First-principles data

When Cd3 Hg3 S2 Te4 in Pm, #6 is calculated with HISS, the theoretical largest spacing between adjacent energy levels near the Fermi level is 0.516 eV and the theoretical highest occupied to lowest unoccupied eigenvalue gap is 0.516 eV.

When the (100) face of Co1 Ge1 Ir1 Ti1 in I-4m2, #119 (d_slab = 5.8 Å) is calculated with GGA-PBEsol, the surface energy γ is 2.45 J m-2.